First-principles data

tetragonal CaMgAsH (P4/nmm) was studied in HSE06, where its theoretical band gap equals 1.4 eV.
rhombohedral Ni3Si2 (R-3m) was studied in r2SCAN (remark: without LO-TO splitting), where its highest-frequency Γ mode without LO–TO splitting equals 462 cm⁻¹.
Within PBEsol, rhombohedral Li4NBr (R-3m) is found to have a G_VRH of 28.40 GPa, a VRH-averaged elastic modulus E of 69.04 GPa, an elastic modulus C11 of 84.99 GPa, an elastic modulus C12 of 28.13 GPa and an elastic modulus C13 of 16.59 GPa.
hexagonal Ca2ZnTe3 (P6_322) was studied in r2SCAN, where its crystal density equals 4.871 g/cc, its average distance from each atom to its closest neighbor equals 3.094 Å, its cell parameter a equals 7.547 Å, its cell parameter along the c axis equals 7.304 Å, its average distance from Ca to its 6 nearest neighbors equals 3.124 Å and its average distance from Zn to its 6 nearest neighbors equals 3.079 Å.
monoclinic La3Te2S (C2/m) was studied in r2SCAN, where its atomic volume equals 31 Å³/atom.
Within rev-vdW-DF2, tetragonal Ba2Hg (I4/mmm) is found to have a formation enthalpy of -0.4 eV atom⁻¹.
hexagonal Sc3CoAl3Sn2 (P-62m) was studied in HSE06, where its mean density of states in a window of roughly ±0.2 eV centred on EF equals 0.234 states/eV per atom.
Within mBEEF, tetragonal KO8 (I4mm) is found to have a theoretical band gap of 0.0 eV.
Within HSE06, tetragonal LaSc2InN4 (P4/mmm) (remark: doubtful: it includes the strain energy of another functional's geometry) is found to have a formation enthalpy of -1.1 eV atom⁻¹.
Within PET-OMAD-S (machine-learned potential), ScCuZn2 (Fm-3m) is found to have a formation enthalpy of -0.3 eV atom⁻¹.
cubic Cs2TiF6 (cesium hexafluorotitanate) (Fm-3m) was studied in PET-MAD-S 1.6 (machine-learned potential), where its formation enthalpy equals -3.6 eV atom⁻¹.
Within PBEsol, rhombohedral Ca2Pd3Ag (R-3m) is found to have a bulk resistivity at room temperature of 11 micro-ohm cm.